Calculated properties

Compound, Case, Method, Remark, Oxygen-17 quadrupolar coupling C_Q [MHz], Electric-field-gradient (EFG) asymmetry η
amorphous InGaZnO4, "O atom (bonded to 2 Ga and 1 Zn at 1.80 to 1.92 Å), defect-free, quenched sample 1", r2SCAN, such values missed their lab check; a learned potential made the glass, 3.73, 0.19